Computed values

Q: What does PET-OMAD-S (machine-learned potential) give for Pd substituting for Pt in Ti2Pt3Cu3 (R32) (1 in 12)?
A: The substitutional energy is 0.42 eV.

Q: What does PET-OMat-S (machine-learned potential) give for the B_C defect in rhombohedral CdCN₂ (R3̄m) (1 in 16)?
A: The substitutional energy is -0.03 eV.

Q: What does DFT-PBEsol give for the F_O defect (next to 1 Mg, 2 Sn and 1 Zn) in monoclinic MgZn₃Sn₂O₈ (magnesium zinc tin oxide) (C2/m) (1 in 16)?
A: The substitutional energy is 0.54 eV.

Task: estimate the PBEsol+D3 result for Na substituting for Sr (14-fold site) in Sr5Bi2O2 (P4/mmm) (1 in 20).
Answer: substitutional energy 2.05 eV

Task: estimate the r²SCAN+D3(BJ)-ATM result for the Hg_Al defect (site 2 of 4) in tetragonal ordered Ga₀.₁₂₅Al₀.₈₇₅P (P4̄2m) (1 in 14).
Answer: substitutional energy 2.68 eV

Q: What does DFT-PBEsol give for the Se_Cl defect in cubic K₂SCl₆ (Fm3̄m) (1 in 24)?
A: The substitutional energy is 2.14 eV.

Q: What does DFT-HSE06 give for the Br_Te defect in tetragonal ZnAg₂GeTe₄ (I4̄2m) (1 in 16) (remark: doubtful: it includes the strain energy of another functional's geometry)?
A: The substitutional energy is 0.10 eV.

Task: estimate the DFT-r2SCAN result for the Nb_Si defect in stannite ZnCu₂SiTe₄ (I4̄2m) (1 in 4).
Answer: substitutional energy 0.21 eV

Task: estimate the DFT-r2SCAN result for Ru substituting for W (4-fold site) in La2W3O12 (C2/c) (1 in 6).
Answer: substitutional energy 6.41 eV

Q: What does OFR2 give for the Ca_Sr defect (5-fold site) in hexagonal Sr₅InGa₅ intermetallic (P6̄m2) (1 in 15) (remark: doubtful: it includes the strain energy of another functional's geometry)?
A: The substitutional energy is -0.14 eV.

Q: What does DFT-r2SCAN give for Ti substituting for Cu in chalcopyrite CuAlSe2 (I-42d) (1 in 10) (remark: doubtful)?
A: The substitutional energy is 0.85 eV.

Q: What does DFT (LDA) give for the P_Se defect (site 3 of 3) in monoclinic Sc₆BSe₅ (C2/m) (1 in 15) (remark: doubtful: it includes the strain energy of another functional's geometry)?
A: The substitutional energy is 0.39 eV.